Computed values

Task: estimate the DFT (r2SCAN) result for CaIr2GaSi (P4/nmm, #129).
Answer: avg. Bader charge (Ca) 1.44 e, avg. Bader charge (Ir) -1.62 e, avg. Bader charge (Ga) 0.49 e and avg. Bader charge (Si) 1.31 e